| crystal | space group | case | functional | remark | result |
|---|---|---|---|---|---|
| CdSrSbH | P3m1, no. 156 | - | GGA-PBEsol | without LO-TO splitting | top zone-centre optical mode 1159 cm^-1 |
| Al2GaP3 | I-4m2, no. 119 | +2.4% uniaxial strain along [001] | GGA-PBEsol | - | V/N 20 Å³ per atom |
| Ti6AuTe2 | P-62m | - | PET-OMAD-S (machine-learned potential) | - | lowest ω_opt(Γ) (< 0 if imaginary) 75.32 cm^-1 |
| InCu2Mg4 | R-3m, no. 166 | - | PET-MAD-S 1.6 (machine-learned potential) | - | V/N 18 Å³ per atom |